Computed values

Within r2SCAN, monoclinic Sc3Hf2TaN6 in C2/m, no. 12 is found to have a reflectivity for light of wavelength 450 nm of 14 %, a reflectivity for light of wavelength 550 nm of 79 %, a reflectivity for light of wavelength 633 nm of 85 % and a reflectivity for light of wavelength 650 nm of 86 %. hexagonal Sc5Sn3 in P63/mcm, no. 193 was studied in r2SCAN, where its modulus of rigidity equals 56.1 GPa, its E-modulus equals 136 GPa, its Poisson's ratio σ equals 0.21, its mass per unit volume equals 5.15 g/cm³, its bulk modulus B equals 76.6 GPa and its universal anisotropy index A^U equals 0.06. tetragonal Ca2Pd5Zn2In in P4/mbm, no. 127 was studied in r2SCAN, where its volume equals 18 Å^3/atom. Sc2MgPd4In in P4/mmm was studied in r2SCAN, where its λ_dip (reflectance) equals 400 nm and its reflectance at the dip minimum equals 34 %. Within r2SCAN+rVV10, monoclinic Ni2VS3 in P21/m, no. 11 is found to have a ρλ along the worst axis of 114 ×10⁻¹⁶ Ω m² and a spin polarisation of the current of 22 %. monoclinic Sc2O(TeO3)2 in C2/c, no. 15 was studied in r2SCAN, where its EFG Vzz (Sc) equals 3.43 ×10²¹ V/m², its quadrupole asymmetry parameter for scandium equals 0.07, its Sc quadrupolar coupling magnitude equals 18.3 MHz, its maximum scandium nuclear quadrupole resonance (NQR) frequency equals 3.91 MHz, its EFG Vzz (Te) equals -48.0 ×10²¹ V/m² and its quadrupole asymmetry parameter for tellurium equals 0.22. Within r2SCAN+rVV10, orthorhombic Rb2HgHCl5 in Cmc21, no. 36 is found to have a mean Bader charge on rubidium atoms of 0.86 e, a mean Bader charge on mercury atoms of 0.93 e, a mean Bader charge on hydrogen atoms of 0.40 e and a mean Bader charge on chlorine atoms of -0.61 e. Within r2SCAN, orthorhombic Hf2Ti3Bi in Fmmm, no. 69 is found to have a D(EF) with spin-orbit interaction of 0.83 per eV per atom. Within r2SCAN, tetragonal CaTiAs in P4/nmm, no. 129 is found to have a d ln M/d ln V of 1.88 and a bulk modulus B of 66.9 GPa. Within r2SCAN+rVV10, monoclinic LiY2AgTe4 in P2/m, no. 10 is found to have a mean Bader charge on lithium atoms of 0.91 e, a mean Bader charge on silver atoms of 0.32 e, a mean Bader charge on yttrium atoms of 1.86 e and a mean Bader charge on tellurium atoms of -1.24 e. monoclinic Na3FeS3 in P21/c, no. 14 was studied in r2SCAN, where its electron density-of-states effective mass equals 18 m₀, its Nc at 300 K equals 1.9e+21 cm⁻³, its energy of the next same-spin conduction band above the lowest conduction band equals 0.00 eV, its valence-band hole effective mass equals 3.5 m₀, its density of states effective mass of holes equals 3.2 m₀ and its Nv at 300 K equals 1.4e+20 cm⁻³. tetragonal Ti2Co5GaB2 in P4/mbm, no. 127 was studied in r2SCAN, where its μ_Ti equals -0.08 Bohr magnetons. Within r2SCAN, orthorhombic La2Rh2Ir3B4 in Fmmm, no. 69 is found to have a formation enthalpy of -0.8 eV/atom. fergusonite lutetium niobate was studied in r2SCAN with spin–orbit coupling, where its hole-band spin splitting equals 0.00 meV, its spin-splitting coefficient αVB equals 0.00 eV Å, its magnitude of the conduction-band spin splitting equals 0.00 meV and its conduction-band spin-splitting coefficient α equals 0.00 eV Å. cubic Y4PdAg in F-43m, no. 216 was studied in r2SCAN, where its avg. Bader vol. (Y) equals 20.9 Å³, its avg. Bader vol. (Pd) equals 34.8 Å³ and its avg. Bader vol. (Ag) equals 33.8 Å³. orthorhombic La2YZnS5 in Cmc21, no. 36 was studied in r2SCAN, where its EFG Vzz (Y) equals -1.08 ×10²¹ V/m², its quadrupole asymmetry parameter for yttrium equals 0.45, its EFG Vzz (Zn) equals 6.56 ×10²¹ V/m², its quadrupole asymmetry parameter for zinc equals 0.11, its Zn quadrupolar coupling magnitude equals 19.3 MHz and its maximum zinc nuclear quadrupole resonance (NQR) frequency equals 5.79 MHz. orthorhombic CsSc3F10 in Pmma, no. 51 was studied in r2SCAN, where its electron effective mass me* along the a direction equals 1.3 m₀, its electron effective mass me* along the c direction equals 2.9 m₀ and its electron effective mass along [010] equals 4.2 m₀. tetragonal LaCoGe3 in I4mm, no. 107 was studied in r2SCAN, where its unscreened Drude plasma energy equals 3.50 eV, its lowest bare plasma energy over all polarisations equals 3.42 eV, its lowest plasmon energy ħω_pl equals 15.71 eV, its solar-weighted absorptance of an optically thick sample equals 44 %, its daylight transmittance of a 10 nm film equals 18 % and its width of the hyperbolic frequency range equals 0.00 eV. Within r2SCAN+U, cubic Tl2CdMnF6 in Fm-3m, no. 225 is found to have a me* of 0.57 m₀. Within r2SCAN+U, triclinic SrCr2(P2O7)2 in P-1, no. 2 is found to have an effective mass of holes at an angle of 4° to [11−1] of 2.0 m₀ and a hole effective mass at 12° from the a axis of 2.9 m₀. orthorhombic La2Mg4RuAg in Amm2, no. 38 was studied in r2SCAN, where its imaginary dielectric function ε2 (interband only) at 3 eV equals 9.4 and its imaginary dielectric function ε2 (interband only) at 5 eV equals 4.4. hexagonal V4CoAuC2 in P-6m2, no. 187 was studied in r2SCAN, where its V-3d N(EF) per eV per V atom equals 1.10, its Co-3d N(EF) per eV per Co atom equals 0.61, its Au-5d N(EF) per eV per Au atom equals 0.13 and its C-2p N(EF) per eV per C atom equals 0.052. monoclinic Na2LiTiF6 in P21/c, no. 14 was studied in HSE06, where its calculated bandgap equals 3.3 eV. The 155Gd Mössbauer parameters of tetragonal GdRu4Sn6 in I-42m, no. 121 was studied in r2SCAN, where its Gd isomer shift relative to the SmPd3 source equals 0.53 mm/s, its eQV_zz(Gd) equals 8.30 mm/s, its EFG Vzz (Gd) equals 18.8 ×10²¹ V/m² and its quadrupole asymmetry parameter for gadolinium equals 0.00. tetragonal Sr2Zn4Ga3Ge in P-4m2, no. 115 was studied in r2SCAN, where its λ_dip (reflectance) equals 610 nm and its reflectance at the dip minimum equals 47 %. Within r2SCAN, tetragonal ScMg2CSb in P4/mmm, no. 123 is found to have a K0 of 89 GPa. Within r2SCAN, tetragonal YMg9Zn2 in I41/amd, no. 141 is found to have a real relative permittivity (n² − k²) at 633 nm of -19 and an imaginary part of the dielectric constant at a wavelength of 633 nm of 22. Within r2SCAN, hexagonal Pt2InBi in P-6m2, no. 187 is found to have an imaginary dielectric function ε2 (interband only) at 3 eV of 14 and an imaginary dielectric function ε2 (interband only) at 5 eV of 8.1. Within r2SCAN, orthorhombic SrMgCuGa2 in Imm2, no. 44 is found to have a volume of 21 Å^3/atom. triclinic Sc(NH3)2Br3 in P-1, no. 2 was studied in r2SCAN with spin–orbit coupling, where its hole-band spin splitting equals 0.00 meV, its spin-splitting coefficient αVB equals 0.00 eV Å, its magnitude of the conduction-band spin splitting equals 0.00 meV and its conduction-band spin-splitting coefficient α equals 0.00 eV Å. Within r2SCAN, rhombohedral Sc4PtCu2Ag in R-3m, no. 166 is found to have an EFG Vzz (Cu) of -0.10 ×10²¹ V/m², a quadrupole asymmetry parameter for copper of 0.00, a Cu quadrupolar coupling magnitude of 0.532 MHz, a maximum copper nuclear quadrupole resonance (NQR) frequency of 0.266 MHz, an EFG Vzz (Ag) of -2.40 ×10²¹ V/m² and a quadrupole asymmetry parameter for silver of 0.00. Within r2SCAN, monoclinic Ag4ZnIn2 in C2/m, no. 12 is found to have a number of electrons in occupied 5p states per In atom of 2.4 and a band center ε_5p − EF of occupied In states of -3.31 eV.